{"compound": "reaction N2H4* → 2 NH2* on Ru(10-15) precovered with 2.4 Me-amd per nm²", "system": "1.69 nm² cell, Me-amd: N,N'-dimethylacetamidinate", "method": "r2SCAN+rVV10//rev-vdW-DF2", "remark": "the same calculation in rev-vdW-DF2 missed its lab check on clean surfaces' barriers; any barrier to entering the layer is left out", "transition-state energy relative to the gas-phase reactant [eV]": -1.18}
{"compound": "CH3CH2I* → CH2CH2I* + H* on Ir(111) precovered with 11.6 F/nm²", "system": "lateral cell area: 1.03 nm²", "method": "r2SCAN+rVV10//rev-vdW-DF2", "remark": "the same calculation in rev-vdW-DF2 missed its lab check on clean surfaces' barriers; any barrier to entering the layer is left out", "transition-state energy relative to the gas-phase reactant [eV]": -1.79}
{"compound": "reaction N2* → 2 N* on Si-terminated NbSi2(10-12) precovered with 5.9 N per nm²", "system": "lateral cell area: 1.53 nm²", "method": "RPBE//rev-vdW-DF2", "remark": "the surface itself rearranges; counts from the reactant's rearranged layer", "transition-state energy relative to the gas-phase reactant [eV]": 1.47, "TS energy shift, covered minus clean surface, gas-referenced [eV]": 0.47}
{"compound": "reaction Rh(acac)(cod)* → Rh(cyclo[CCH2CH2CHCHCH2CH2CH])(acac)* + H* on Rh(211) precovered with 11.2 B per nm²", "system": "1.78 nm² cell, acac: acetylacetonate, cod: 1,5-cyclooctadiene", "method": "RPBE//rev-vdW-DF2", "transition-state energy relative to the gas-phase reactant [eV]": 1.16}
{"compound": "SiH4(ads) → SiH3(ads) + H(ads) on MoSi2(112) (tetragonal, Si termination, Cl precoverage 4.8 nm⁻²)", "system": "lateral cell area: 1.24 nm²", "method": "RPBE//rev-vdW-DF2", "remark": "the saddle has no imaginary mode on a rigid slab; any barrier to entering the layer is left out", "transition-state energy relative to the gas-phase reactant [eV]": 0.92}
{"compound": "reaction Mo(CH2CHCH2)Cp(CO)2* → Mo(CH2CHCH2)Cp(CO)* + CO* on Mo(321) precovered with 6.6 CO per nm²", "system": "lateral cell area: 1.67 nm²", "method": "RPBE//rev-vdW-DF2", "remark": "the saddle has no imaginary mode on a rigid slab; any barrier to entering the layer is left out; the saddle is mainly another motion than the bond's breaking", "transition-state energy relative to the gas-phase reactant [eV]": -0.41}
{"compound": "elementary step HI* → H* + I* over the silicon-terminated (112) facet of tetragonal WSi2 with chlorine preadsorbed at 4.8 atoms nm⁻²", "system": "lateral cell area: 1.24 nm²", "method": "rev-vdW-DF2", "remark": "this method missed its lab check on clean surfaces' barriers; any barrier to entering the layer is left out", "transition-state energy relative to the gas-phase reactant [eV]": 0.16}
{"compound": "surface reaction SiH3N(CH3)2* → SiH2N(CH3)2* + H* on the silicon-terminated (111) face of C54-phase TiSi2 at an initial N(CH3)2 coverage of 3.7 per nm²", "system": "lateral cell area: 1.36 nm²", "method": "optB88-vdW//rev-vdW-DF2", "remark": "the same calculation in rev-vdW-DF2 missed its lab check on clean surfaces' barriers; the layer rearranges into a higher form than its reference, and a lower one may exist; any barrier to entering the layer is left out", "transition-state energy relative to the gas-phase reactant [eV]": 0.09}
{"compound": "surface reaction Ni(CH2CHCH2)2_ad → Ni(CH2CHCH2)(CH2CHCH)_ad + H_ad on Si-terminated NiSi2(111) in the presence of 15.6 coadsorbed Ni per nm²", "system": "lateral cell area: 1.15 nm²", "method": "r2SCAN+rVV10//rev-vdW-DF2", "remark": "the same calculation in rev-vdW-DF2 missed its lab check on clean surfaces' barriers; the barrier may be too low, as DFT didn't follow the whole path", "transition-state energy relative to the gas-phase reactant [eV]": -2.31}
{"compound": "reaction Cu(hfac)(cod)* → Cu(cyclo[CCH2CH2CHCHCH2CH2CH])(hfac)* + H* on Al-terminated θ-CuAl2(001) precovered with 1.6 hfac per nm²", "system": "1.83 nm² cell, cod: 1,5-cyclooctadiene, hfac: hexafluoroacetylacetonate", "method": "rev-vdW-DF2", "remark": "this method missed its lab check on clean surfaces' barriers; the barrier may be far too high, as the path may not begin at the reactant's lowest pose; the surface itself rearranges; the layer rearranges into a higher form than its reference, and a lower one may exist", "transition-state energy relative to the gas-phase reactant [eV]": -0.85}
{"compound": "reaction SiH3CH3* → CH3* + SiH3* on Ni-terminated δ-Ni2Si(100) (axes b < a < c) precovered with 2.9 CH2CHCH2 per nm²", "system": "lateral cell area: 1.05 nm²", "method": "RPBE//rev-vdW-DF2", "remark": "the barrier may be too high, as the path starts above the reactants' lowest state; the layer rearranges into a higher form than its reference, and a lower one may exist; an earlier saddle may be higher", "transition-state energy relative to the gas-phase reactant [eV]": 1.31}
{"compound": "the reaction SiHCl3* → SiHCl2* + Cl* on Si-terminated TaSi2(10-12) precovered with 7.9 CH3 per nm²", "system": "1.53 nm² cell", "method": "rev-vdW-DF2", "remark": "this method missed its lab check on clean surfaces' barriers; the layer has a lower arrangement that the search missed; the barrier may be too high, as the path starts above the reactants' lowest state; the surface itself rearranges; the layer rearranges into a higher form than its reference, and a lower one may exist; the barrier may be too low, as DFT didn't follow the whole path", "transition-state energy relative to the gas-phase reactant [eV]": 1.49}